Simulation summary

crystal  symmetry  system  theory  remark  result
single La vacancy at the La-terminated (331) surface of C15 Al₂La  -  unreconstructed surface, lowest-energy termination  PBEsol  not checked against measurements; this ideal face wouldn't be stable in equilibrium  300 °C effective formation energy referred to the bulk crystal at stoichiometry 0.84 eV
the Al vacancy on Al-terminated Os2Al3-type Ru2Al3(001)  -  ideal cut, lowest-energy termination  r2SCAN  not checked against measurements; uses lower magnetic states in which it wasn't relaxed  300 °C effective formation energy referred to the bulk crystal at stoichiometry 1.88 eV
Al3Lu  Pm-3m  Al on Lu's site paired with one Lu vacancy  r2SCAN  this method missed its lab check on diffusion in compounds  effective formation energy at 300 °C and exact stoichiometry 3.02 eV
Al3Li  Pm-3m  Al vacancy  RPBE  the same calculation in r2SCAN missed its lab check on diffusion in compounds; its lowest form is Li vacancy plus Li on Al's site  effective formation energy at 300 °C and exact stoichiometry 0.82 eV
cubic PtAl₂ (platinum dialuminide)  Fm3̄m  native Al interstitial  r2SCAN  not checked against measurements  effective formation energy at 300 °C and exact stoichiometry 0.50 eV
Al adatom on Al-terminated L12 Al3Zr(110)  -  unreconstructed surface, lowest-energy termination  PBEsol  not checked against measurements  300 °C effective formation energy referred to the bulk crystal at stoichiometry 0.47 eV
the Si vacancy on Si-terminated C49 TiSi2(010)  -  ideal cut, lowest-energy termination  RPBE  not checked against measurements; this ideal face wouldn't be stable in equilibrium  300 °C effective formation energy referred to the bulk crystal at stoichiometry 0.32 eV
hexagonal NbSi₂ (niobium disilicide)  P6₂22  Si vacancy  RPBE  the same calculation in r2SCAN missed its lab check on diffusion in compounds  effective formation energy at 300 °C and exact stoichiometry 2.21 eV